Computed values

According to r2SCAN+U, CuMnO4V (#63) has a formation energy of -1.9 eV per atom.